{"compound": "O2 on bare (111)-oriented rhodium", "method": "r2SCAN (VASP, free layers: 2, k points: 12, layers: 4)", "dissociation barrier of O2 [eV]": 0.00, "ΔE for dissociative adsorption of O2 [eV]": -4.18, "work function Φ before O2 reaches the surface [eV]": 5.13}
{"compound": "In substituting for Ge in plane 1 at the interface of amorphous Ti0.62(Si,Ge)0.38 on Si0.5Ge0.5 (site 3, with 3 Ti, 1 Ge and 2 Si neighbors, sample 3)", "method": "HSE06 (VASP, unrelaxed)", "energy change on segregation from the bulk [eV]": -0.479, "ΔSBH for electrons [eV]": 0.0807}
{"compound": "atomic oxygen on a -2% strained Ru(0001) surface", "method": "HSE06 (VASP)", "O adsorption energy at 1/4 ML coverage [eV]": -2.77, "incremental adsorption energy of O from 1/4 to 1/2 ML coverage [eV]": -2.09, "differential O adsorption energy from 1/2 to 1 ML [eV]": -1.54, "adsorption-induced work-function shift ΔΦ at θ = 1/4 ML [eV]": 0.49}
{"compound": "S-doped Σ13(510) boundary of copper (S in interstice 1, both the large-volume and the small-volume Cu site vacant)", "method": "DFT (r2SCAN)", "mean segregation energy ΔE_seg per point defect [eV]": -0.873, "grain boundary expansion [Å]": 1.10, "grain boundary specific resistivity [fΩ m²]": 0.5737}
{"compound": "Si/amorphous Ti0.50Si0.50 interface (sample 14) with Se in place of Si at site 3 of layer 1 (neighboring atoms: 4 Ti and 2 Si)", "method": "HSE06 + spin-orbit coupling", "energy change on segregation from the bulk [eV]": -1.54, "ΔSBH for electrons [eV]": -0.0672}
{"compound": "P for Si in plane 1 (site 1, with 2 Pt and 2 Si as neighbours) at a contact of amorphous Pt0.50Si0.50 on Si, sample 2", "method": "a tunnelling model on r2SCAN (our DFT code, on VASP's structure)", "decimal logarithm of the specific contact resistivity in ohm cm²": -8.93}
{"compound": "insertion of Si(OH)(NH2) into the H3Sn–PH2 bond", "method": "MP2 (PySCF)", "BE of the complex [kJ/mol]": 10.82, "barrier to insertion [kJ/mol]": 57.85, "reaction energy ΔE [kJ/mol]": -130.62}
{"compound": "Ru (10-11) grain boundary with C at interstitial site 2 and substitutional O at the tight site", "method": "PET-MAD (a learned potential)", "mean segregation energy ΔE_seg per point defect [eV]": -0.843, "grain boundary expansion [Å]": 1.31}
{"compound": "Σ19(116) grain boundary in Mo (second configuration) with a vacancy at the loose site in a 2-fold supercell", "method": "PET-MAD (a learned potential, grain ang: 18, relaxed ang: 13)", "mean segregation energy ΔE_seg per point defect [eV]": -0.441, "grain-boundary energy γGB [J/m2]": 2.63, "grain boundary expansion [Å]": 0.256}
{"compound": "Σ = 11 (332) boundary in tungsten containing one P interstitial at position 2 and one O interstitial at position 3", "method": "LDA (SIESTA, unrelaxed, basis: double-ζ polarised)", "grain boundary specific resistivity [fΩ m²]": 1.473}
{"compound": "Ir Σ27(115) grain boundary", "method": "LDA (SIESTA, unrelaxed, basis: double-ζ polarised)", "grain boundary specific resistivity [fΩ m²]": 0.5779}
{"compound": "Se substituting for Si on the film side of the a-Ti0.50(Si,Ge)0.50/Si0.5Ge0.5 contact (site 2, coordinated to 4 Ti, 1 Ge and 3 Si, sample 24)", "method": "PET-MAD (a learned potential, unrelaxed)", "energy change on segregation from the bulk [eV]": -1.26}
{"compound": "O adlayer on a monolayer Tc film on Pd(111) under an imposed strain of -4%", "method": "PET-MAD (a learned potential)", "O adsorption energy at 1/4 ML coverage [eV]": -4.39, "incremental adsorption energy of O from 1/4 to 1/2 ML coverage [eV]": -4.16, "differential O adsorption energy from 1/2 to 1 ML [eV]": -3.68, "out-of-plane O vibration frequency at 1/4 monolayer [cm^-1]": 513}
{"compound": "atomic oxygen on a -3% strained Al(111) surface", "method": "HSE06 (VASP)", "O adsorption energy at 1/4 ML coverage [eV]": -4.25, "incremental adsorption energy of O from 1/4 to 1/2 ML coverage [eV]": -4.52, "differential O adsorption energy from 1/2 to 1 ML [eV]": -4.69, "adsorption-induced work-function shift ΔΦ at θ = 1/4 ML [eV]": 0.40}
{"compound": "a Σ9(114) grain boundary in Mo with C in hole 1 and C in hole 3 and its roomy atom taken out, in a 2-fold cell", "method": "LDA (SIESTA, unrelaxed, minimal basis)", "grain boundary specific resistivity [fΩ m²]": 0.6764}
{"compound": "substitutional Ga on Si site 3 of plane 2, with 4 Si nearest neighbors, in sample 22 of an amorphous Ti0.50Si0.50 contact to Si", "method": "r2SCAN (VASP, relaxed, k points: 4)", "energy change on segregation from the bulk [eV]": -0.54, "ΔSBH for electrons [eV]": 0.369, "dopant-induced volume change [Å³]": 1.89}
{"compound": "boron diffusion step at the Si(001)/SiO2 boundary following Si²⁺–Si³⁺–O (entry 6 in structural model B, with Si–Si = 2.32 Å and Si–O–Si = 137°)", "method": "PET-MAD (a learned potential)", "reaction energy ΔE for the diffusion step [eV]": -0.590, "migration barrier [eV]": 0.721}
{"compound": "Si migration along Sn–O–Si⁴⁺ at the Si(001)/SiO2 interface (Sn substituting for Si²⁺, model A, crossing 17, ∠Si–O–Si = 144°)", "method": "HSE06 (VASP, on a learned potential's structure, mesh: 2)", "E_f (relative to the atom in c-Si) [eV]": 1.58, "reaction energy ΔE for the diffusion step [eV]": 1.85}
{"compound": "Σ11(113) iridium grain boundary containing interstitial nitrogen at position 1 in a 2-fold supercell", "method": "LDA (Quantum ESPRESSO, on a learned potential's structure)", "mean segregation energy ΔE_seg per point defect [eV]": 0.335, "grain-boundary energy γGB [J/m2]": 0.874}
{"compound": "Σ5(210) grain boundary in copper with carbon atoms occupying interstices 1 and 2", "method": "DFT (r2SCAN)", "mean segregation energy ΔE_seg per point defect [eV]": -1.34, "grain-boundary energy γGB [J/m2]": -1.99, "grain boundary expansion [Å]": 1.19}
{"compound": "Si/amorphous Ti0.50Si0.50 interface (sample 14) with Sb in place of Si at site 3 of layer 2 (neighboring atoms: 2 Ti and 4 Si)", "method": "DFT (r2SCAN)", "dopant-induced volume change [Å³]": 11.3, "energy change remaining after removal of the dopant [eV]": 0.00028, "magnitude of the volume change remaining once the dopant is removed [Å³]": 0.30}
{"compound": "Al for Si in plane 5 (site 3, with 4 Si as neighbours) at a contact of amorphous Ti0.50Si0.50 on Si, wide sample 3", "method": "PET-MAD (a learned potential, unrelaxed)", "energy change on segregation from the bulk [eV]": -0.1}
{"compound": "W Σ3(112) with Si_i at GB site 1", "method": "PET-MAD (a learned potential)", "mean segregation energy ΔE_seg per point defect [eV]": -0.657, "grain boundary expansion [Å]": 1.10}
{"compound": "Si-doped Cu Σ3(111) GB (substitution at the open site, vacancy at the compact site, 3-fold cell)", "method": "DFT (r2SCAN)", "mean segregation energy ΔE_seg per point defect [eV]": -0.142, "grain-boundary energy γGB [J/m2]": 0.89, "grain boundary expansion [Å]": 1.21, "grain boundary specific resistivity [fΩ m²]": 0.3951}